Simulation summary

r²SCAN gives layered hexagonal Al0.67Sc0.33N doped with 12.5 cat% Lu, held flat (relaxed lattice parameters and positions (zero stress), one Al26Sc16Lu6N48 SQS, no configurational averaging) (remark: not checked against measurements) a lattice constant a of 3.503 Å and a lattice constant c of 4.398 Å.